Calculations on ZrTeFI in P1 with LDA (remark: doubtful: it includes the strain energy of another functional's geometry) yield a total energy minus that of the R3m configuration in which 40% of pairs are unlike of 11.00 meV atom⁻¹.
Calculations on BiInSe2 in R3m (R3m atomic arrangement with 55% mixed pairs) with PBEsol yield a total energy minus that of the R3m configuration in which 40% of pairs are unlike of 24.23 meV atom⁻¹.
With rev-vdW-DF2, we obtain for Ge2SeTe in Cm a total energy minus that of the R3m configuration in which 40% of pairs are unlike of 4.183 meV atom⁻¹.
Calculations on MgHg2ZnTe4 in R3m (R3m order with 30% unlike pairs) with PET-MAD-S 1.6+D3(BJ) (machine-learned potential) yield a total energy minus that of the R3m configuration in which 40% of pairs are unlike of 0.658 meV atom⁻¹.
Calculations on La2SrBaN2O2 in R3m (R3m atomic arrangement with 10% mixed pairs) with BEEF-vdW (remark: doubtful: it includes the strain energy of another functional's geometry) yield a total energy minus that of the R3m configuration in which 40% of pairs are unlike of 42.60 meV atom⁻¹.
With GAM, we obtain for MgCd2ZnTe4 in R3m (R3m order with 30% unlike pairs) (remark: doubtful: it includes the strain energy of another functional's geometry) a total energy minus that of the R3m configuration in which 40% of pairs are unlike of 0.497 meV atom⁻¹.
With LDA, we obtain for CuCPS in Cm (remark: doubtful: it includes the strain energy of another functional's geometry) a total energy minus that of the R3m configuration in which 40% of pairs are unlike of -47.69 meV atom⁻¹.
Calculations on AlGa2B2As5 in R3m (R3m atomic arrangement with 20% mixed pairs) with SevenNet-0 (machine-learned potential) yield a total energy minus that of the R3m configuration in which 40% of pairs are unlike of 6.293 meV atom⁻¹.